Simulation summary

According to r2SCAN+rVV10, a surface F atom (bonded to Al, and to Hf of the adsorbate; 0.2 Å below the adsorbate-free surface's top heavy atom) beside intact adsorbed HfCl4 on F-terminated amorphous Al2O3 (7.2 F nm⁻²) (areal coverage of 0.90 per square nanometer) (remark: one small patch, and a learned potential made the glass; the surface is metastable, as it has a lower form; at best metastable, as a reacted form is lower) has a F–Al bond length of 1.70 Å and a F–Hf(ads) bond length of 2.20 Å.
According to r2SCAN+rVV10, an F atom (bonded to Al of the surface; one of 2 alike) of reacted ClF3 (split into Cl (on Al and Ru), F (on Al and Ru) and 2 × F (on Al)) on bare RuAl(110) (coverage 1.00 per nm²) (remark: other products may be lower) has a d(F–Al_surf) of 1.75 Å and a z − z(top heavy atom of the adsorbate-free surface) of 1.5 Å.
According to r2SCAN+rVV10, an F atom (bonded to Al; one of 3 alike) of gaseous aluminium trifluoride (AlF3) (isolated molecular species) has a F–Al bond length of 1.63 Å.
According to r2SCAN+rVV10, an F atom (bonded to Al; accepting an H bond from O; one of 2 alike) of intact adsorbed AlF3 on OH-terminated α-cristobalite SiO2(101) bearing 4.9 single Si–OH groups per square nanometer (areal coverage of 0.61 per square nanometer) has a F–Al bond length of 1.67 Å, a hydrogen-bond distance to the H of the donor O–H group of 1.75 Å and a z − z(top heavy atom of the adsorbate-free surface) of 1.7 Å.
According to r2SCAN+rVV10, an F atom (bonded to Al of the surface) of reacted CF2 (split into CF (on Al) and F (on Al)) on clean (111) surface of aluminum (areal coverage of 0.91 per square nanometer) (remark: other products may be lower) has a d(F–Al_surf) of 1.68 Å and a z − z(top heavy atom of the adsorbate-free surface) of 2.1 Å.
At the r2SCAN+rVV10 level, a surface F atom (bonded to Al, and to Hf of the adsorbate; level with the adsorbate-free surface's top heavy atom; one of 2 alike) beside intact adsorbed HfCl4 on AlN(10-10), with one F on each top Al and one H on each top N (areal coverage of 1.08 per square nanometer) shows a F–Al bond length of 1.71 Å and a F–Hf(ads) bond length of 2.31 Å.